First-principles data

According to DFT-HSE06, Sc₃Ir₂In (P4/mmm, No. 123) (remark: without LO-TO splitting) has a highest Γ-point phonon frequency of 343 1/cm.
According to RS-DDH, beryllium hydride (I-42d, No. 122) (-2.4% uniaxial strain parallel to [100]) has a theoretical E_g^dir of 8.160 eV.
According to DFT-r2SCAN, Ba₂Cu₂HfSe₅ (C2/m, No. 12) (remark: doubtful: the gap is so narrow that the bands may be inverted) has a CBM effective mass of 0.40 m_e.
According to DFT (LDA), BaPd2 (P6/mmm) has an electronic DOS in a window of about ±0.2 eV centered on the Fermi energy of 0.218 states/eV per atom, an average band velocity magnitude at E_F of 4.218 10⁵ m/s, a Hill-averaged shear modulus G_H of 26.46 GPa, an E_Hill of 71.08 GPa, a C11 of 144.6 GPa and a C12 of 93.01 GPa.